DFT results

Rb2CuAuO4 in Amm2
functional: PBEsol+U+D3(BJ)
remark: doubtful: it includes the strain energy of another functional's geometry
energy of mixing from RbCuO2 and RbAuO2 in the Cmcm structure: 11.86 meV/atom